Simulation summary

MgGeP2 (I-42d) | MS-B86bl | computed largest spacing between adjacent energy levels near the Fermi level: 1.819 eV | computed HOMO-LUMO gap: 1.819 eV [observed: MgGeP2 (sphalerite, F-43m): band gap 2.0 eV]